r²SCAN predicts that a single H atom trapped in an O vacancy in low-density amorphous InGaZnO4 (4.75 g cm⁻³) (Fermi energy set to the CBM, with respect to ½O2 and ½H2) (remark: a learned potential made the glass; not checked against measurements) has a site-to-site standard deviation of the formation energy in charge state +1 of 0.38 eV.
HSE06 gives hydrogen interstitial defect in a-In-Zn-O, In/Zn = 1/5 (EF at the CBM, referenced to ½H2) (remark: a learned potential made the glass; not checked against measurements; some of its traps are shallow in r2SCAN, and may ionise in a larger cell) a site-to-site standard deviation of the formation energy in charge state -1 of 0.40 eV.
HSE06 predicts that an O vacancy with two H inside, in amorphous InGaO (cation ratio In:Ga = 1:1) (Fermi energy set to the CBM, with respect to ½O2 and ½H2) (remark: a learned potential made the glass; not checked against measurements) has a site-to-site standard deviation of the formation energy in charge state +2 of 0.33 eV and a site-to-site standard deviation of the formation energy in charge state 0 of 0.23 eV.
HSE06 predicts that interstitial O in amorphous In-Ga-Zn oxide (In:Ga:Zn = 2:3:1) (Fermi level at the conduction band minimum, against ½O2) (remark: a learned potential made the glass; not checked against measurements, and a related check on crystals missed) has a site-to-site standard deviation of the formation energy in charge state 0 of 0.23 eV and a site-to-site standard deviation of the formation energy in charge state -2 of 0.35 eV.
r²SCAN predicts that substitutional hydrogen on an oxygen site, H_O, in amorphous indium gallium zinc oxide (In:Ga:Zn = 3:1:2) (Fermi energy set to the CBM, with respect to ½O2 and ½H2) (remark: a learned potential made the glass; not checked against measurements) has a site-to-site standard deviation of the formation energy in charge state +1 of 0.25 eV.
HSE06 gives oxygen vacancy in amorphous In–Zn–O (In:Zn = 2:1) (EF at the CBM, referenced to ½O2) (remark: a learned potential made the glass; not checked against measurements; some of its traps are shallow in r2SCAN, and may ionise in a larger cell) a site-to-site standard deviation of the formation energy in charge state 0 of 0.42 eV.
DD-PBE0 gives F interstitial in 4:1:1 (In:Ga:Zn) amorphous In-Ga-Zn oxide (EF at the CBM, referenced to ½F2) (remark: a learned potential made the glass; not checked against measurements) a site-to-site standard deviation of the formation energy in charge state -1 of 0.24 eV.
DD-PBE0 gives one Cl atom replacing one O atom in amorphous In-Zn oxide (In:Zn atomic ratio 1:3) (Fermi energy set to the CBM, with respect to ½Cl2 and ½O2) (remark: a learned potential made the glass; not checked against measurements; the sites that gave a value needn't be typical; some sites trap no further electrons; some of its traps are shallow in r2SCAN, and may ionise in a larger cell) a site-to-site standard deviation of the formation energy in charge state -1 of 0.81 eV.
HSE06 (relaxed in HSE06) gives substitutional hydrogen on an oxygen site, H_O, in amorphous indium gallium zinc oxide (In:Ga:Zn = 2:1:1) (Fermi energy set to the CBM, with respect to ½O2 and ½H2) (remark: a learned potential made the glass; not checked against measurements) a site-to-site standard deviation of the formation energy in charge state +1 of 0.38 eV.
HSE06 gives oxygen vacancy in amorphous Ga–Zn–O (Ga:Zn = 1:5) (EF at the CBM, referenced to ½O2) (remark: a learned potential made the glass; not checked against measurements) a site-to-site standard deviation of the formation energy in charge state +2 of 0.73 eV and a site-to-site standard deviation of the formation energy in charge state 0 of 0.30 eV.
HISS gives the F_O defect in a-In-Ga-Zn-O with a cation ratio of In:Ga:Zn = 1:1:2 (Fermi energy set to the CBM, with respect to ½F2 and ½O2) (remark: a learned potential made the glass; not checked against measurements) a site-to-site standard deviation of the formation energy in charge state +1 of 0.28 eV.
HSE06 (relaxed in HSE06) gives interstitial H in amorphous In-Ga-Zn oxide (In:Ga:Zn = 1:3:2) (Fermi level at the conduction band minimum, against ½H2) (remark: a learned potential made the glass; not checked against measurements; some of its traps are shallow in r2SCAN, and may ionise in a larger cell) a site-to-site standard deviation of the formation energy in charge state -1 of 0.30 eV.
HSE06 gives O-vacancy defect in a-In-Ga-Zn-O of metal composition In:Ga:Zn = 5:1:3 (atomic) (EF at the CBM, referenced to ½O2) (remark: a learned potential made the glass; not checked against measurements) a site-to-site standard deviation of the formation energy in charge state +2 of 0.56 eV.
HSE06 (relaxed in HSE06) gives H interstitial in 3:2:1 (In:Ga:Zn) amorphous In-Ga-Zn oxide (EF at the CBM, referenced to ½H2) (remark: a learned potential made the glass; not checked against measurements) a site-to-site standard deviation of the formation energy in charge state +1 of 0.23 eV and a std. dev. of ΔEf among defect sites (charge state -1, only hydride sites kept at -1) of 0.29 eV.
HISS gives an O vacancy with two H inside, in amorphous InZnO (cation ratio In:Zn = 1:2) (Fermi energy set to the CBM, with respect to ½O2 and ½H2) (remark: a learned potential made the glass; not checked against measurements) a site-to-site standard deviation of the formation energy in charge state +2 of 0.31 eV and a site-to-site standard deviation of the formation energy in charge state 0 of 0.65 eV.
DD-PBE0 gives the Cl_O defect in amorphous In2O3 (Fermi energy set to the CBM, with respect to ½Cl2 and ½O2) (remark: a learned potential made the glass; not checked against measurements; some sites trap no further electrons) a site-to-site standard deviation of the formation energy in charge state +1 of 0.51 eV.
HSE06 predicts that O-vacancy defect in a-In-Ga-Zn-O of metal composition In:Ga:Zn = 1:3:6 (atomic) (EF at the CBM, referenced to ½O2) (remark: a learned potential made the glass; not checked against measurements) has a site-to-site standard deviation of the formation energy in charge state +2 of 0.68 eV.
HSE06 predicts that H interstitial in 1:2:1 (In:Ga:Zn) amorphous In-Ga-Zn oxide (EF at the CBM, referenced to ½H2) (remark: a learned potential made the glass; not checked against measurements; some of its traps are shallow in r2SCAN, and may ionise in a larger cell) has a site-to-site standard deviation of the formation energy in charge state -1 of 0.39 eV.
DD-PBE0 gives an O vacancy holding two H in amorphous In-Ga-Zn oxide (In:Ga:Zn = 3:1:1) (Fermi energy set to the CBM, with respect to ½O2 and ½H2) (remark: a learned potential made the glass; not checked against measurements) a site-to-site standard deviation of the formation energy in charge state +2 of 0.63 eV and a site-to-site standard deviation of the formation energy in charge state 0 of 0.60 eV.
DD-PBE0 predicts that H interstitial in 4:2:3 (In:Ga:Zn) amorphous In-Ga-Zn oxide (EF at the CBM, referenced to ½H2) (remark: a learned potential made the glass; not checked against measurements; some of its traps are shallow in r2SCAN, and may ionise in a larger cell) has a site-to-site standard deviation of the formation energy in charge state -1 of 0.44 eV.
DD-PBE0 gives an O vacancy holding two H in amorphous In-Ga oxide (In:Ga = 1:2) (Fermi level at the conduction band minimum, against ½O2 and ½H2) (remark: a learned potential made the glass; not checked against measurements) a site-to-site standard deviation of the formation energy in charge state +2 of 0.35 eV and a site-to-site standard deviation of the formation energy in charge state 0 of 0.40 eV.
r²SCAN predicts that hydrogen interstitial defect in a-In-Ga-O, In/Ga = 1/5 (EF at the CBM, referenced to ½H2) (remark: a learned potential made the glass; not checked against measurements) has a site-to-site standard deviation of the formation energy in charge state +1 of 0.28 eV and a std. dev. of ΔEf among defect sites (charge state -1, only hydride sites kept at -1) of 0.26 eV.
DD-PBE0 gives the N_O defect in a-In-Ga-Zn-O with a cation ratio of In:Ga:Zn = 1:4:1 (Fermi energy set to the CBM, with respect to ½N2 and ½O2) (remark: a learned potential made the glass; not checked against measurements, and a related check on crystals missed) a site-to-site standard deviation of the formation energy in charge state +1 of 0.44 eV and a site-to-site standard deviation of the formation energy in charge state -1 of 0.31 eV.
HISS predicts that F_i in a-Ga2O3 (EF at the CBM, referenced to ½F2) (remark: a learned potential made the glass; not checked against measurements) has a site-to-site standard deviation of the formation energy in charge state -1 of 0.27 eV.